DFT results

r²SCAN on HSE06 geometries gives the (Ti_Al + Ca_Al) complex in wurtzite aluminium nitride (charge -1, spin 1/2, about Cs symmetry, nucleus: Al with 4 N at 1.83 to 1.90 Å, 3.1 Å from the atom with the most spin, mean of 2 alike) a quadrupole coupling constant CQ(²⁷Al) of -4.39 MHz and an atomic spin population (Voronoi partitioning) of 0.005 electrons.